First-principles data

Ba2CuSi3 (space group P6/mmm), (20-21) face | r2SCAN+rVV10 | surface formation energy: 0.9 J/m²
BeZnPo2 (space group I-42d), (1 0 3) face | r2SCAN | surface formation energy: 0.4 J/m²
NaFe(CO3)(SeO3) (space group R3), (01-18) face | r2SCAN+U (remark: perhaps lowered by a distortion) | surface formation energy: 0.4 J/m²
LaP3N6 (space group Pa-3), (1 1 1) face | r2SCAN | surface formation energy: 1.6 J/m²
KTl2In3Te2Se4 (space group I4/mcm), (1 0 1) face | r2SCAN+rVV10 | surface formation energy: 0.4 J/m²
anatase (titanium(IV) oxide), (2 1 3) face | r2SCAN | surface formation energy: 0.9 J/m²; vs measured: TiO2 (anatase, I41/amd): mean surface energy = 0.74 J/m² (anhydrous surface)
Cs24Sn7As2Te23 (space group P1), (1 1 -1) face | r2SCAN | surface formation energy: 0.2 J/m²
germanium(IV) selenide (space group Fdd2), (1 1 0) face | r2SCAN+rVV10 | surface formation energy: 0.3 J/m²